Simulation summary

DFT-PBEsol gives Mg2As2S4BrCl (Cm) a transverse speed of sound in a polycrystal of 2.595 km/s and an elastic Debye temperature of 309.1 K.
PET-OMat-S (machine-learned potential) gives monoclinic Hg₂Cd₄TeSSe₄ (Cm) a transverse speed of sound in a polycrystal of 1.540 km/s and an elastic Debye temperature of 164.9 K.
DFT-PBEsol predicts that orthorhombic Mg₂Cd₂Se₃S (Imm2) has a transverse speed of sound in a polycrystal of 2.663 km/s and an elastic Debye temperature of 321.3 K.
vdW-DF2 predicts that triclinic KRbGa₂F₆ (P1) has a transverse speed of sound in a polycrystal of 1.776 km/s and an elastic Debye temperature of 220.9 K.
DFT-PBEsol gives orthorhombic Cd₃MgSeTe₃ (Pmm2) a transverse speed of sound in a polycrystal of 1.606 km/s and an elastic Debye temperature of 168.8 K.
DFT (LDA) predicts that monoclinic Li₂ThGeSe₂S₂ (P2/m) has a transverse speed of sound in a polycrystal of 2.227 km/s and an elastic Debye temperature of 267.7 K.
DFT-PBEsol gives RbCdSbBr2Cl4 (C2) a transverse speed of sound in a polycrystal of 1.148 km/s and an elastic Debye temperature of 118.8 K.
SevenNet-0 (machine-learned potential) gives monoclinic Mg₂SiTeSe₃ (Cm) a transverse speed of sound in a polycrystal of 1.656 km/s and an elastic Debye temperature of 180.1 K.
DFT-PBEsol gives monoclinic In₃GaTeS₃ (Pm) a transverse speed of sound in a polycrystal of 1.991 km/s and an elastic Debye temperature of 226.8 K.
MACE-MPA-0 (machine-learned potential) gives tetragonal Pd₃PtNi₄Ge₂Si₂ (I4mm) a transverse speed of sound in a polycrystal of 2.021 km/s and an elastic Debye temperature of 286.4 K.
DFT-PBEsol gives orthorhombic KCd₂InTe₂Se₂ (Fmm2) a transverse speed of sound in a polycrystal of 1.313 km/s and an elastic Debye temperature of 136.9 K.
SevenNet-0+D3(BJ) (machine-learned potential) gives monoclinic Y₂TaNbO₈ (P2) a transverse speed of sound in a polycrystal of 3.126 km/s and an elastic Debye temperature of 449.6 K.
DFT-PBEsol gives orthorhombic Sc₂NiAs (Amm2) a transverse speed of sound in a polycrystal of 3.452 km/s and an elastic Debye temperature of 442.6 K.
MACE-MPA-0 (machine-learned potential) predicts that Cd3ZnHgSe4Te (Cm) has a transverse speed of sound in a polycrystal of 1.591 km/s and an elastic Debye temperature of 170.8 K.
DFT-PBEsol predicts that monoclinic MgCd₂BeSe₄ (Pm) has a transverse speed of sound in a polycrystal of 1.964 km/s and an elastic Debye temperature of 226.1 K.
MACE-MPA-0+D3(BJ) (machine-learned potential) predicts that RbCdIrBr4Cl2 (C2) has a transverse speed of sound in a polycrystal of 1.143 km/s and an elastic Debye temperature of 119.3 K.
PET-OMAD-S (machine-learned potential) gives SrLaCu4Si4 (Cmmm) a transverse speed of sound in a polycrystal of 3.258 km/s and an elastic Debye temperature of 420.9 K.
DFT-PBEsol gives orthorhombic TiTa₃Si₂ (Fmm2) a transverse speed of sound in a polycrystal of 3.373 km/s and an elastic Debye temperature of 445.5 K.
DFT-PBEsol predicts that monoclinic La₂Al₂Se₃S (Cm) has a transverse speed of sound in a polycrystal of 2.740 km/s and an elastic Debye temperature of 316.8 K.
DFT-PBEsol gives InGa4Sb3Te3 (Pmm2) a transverse speed of sound in a polycrystal of 1.772 km/s and an elastic Debye temperature of 186.5 K.
PET-OMat-S (machine-learned potential) predicts that monoclinic Pb₄Se₃S₅ (Cm) has a transverse speed of sound in a polycrystal of 1.494 km/s and an elastic Debye temperature of 162.8 K.
DFT-PBEsol gives tetragonal TiNbCo₆ (P4/mmm) a transverse speed of sound in a polycrystal of 3.272 km/s and an elastic Debye temperature of 482.1 K.
MACE-MPA-0 (machine-learned potential) gives orthorhombic Cs₄CuAu₂Ag (Pmm2) a transverse speed of sound in a polycrystal of 1.026 km/s and an elastic Debye temperature of 97.13 K.
DFT-PBEsol predicts that orthorhombic Mg₃SeO₂ (Cmc2₁) has a transverse speed of sound in a polycrystal of 3.223 km/s and an elastic Debye temperature of 434.4 K.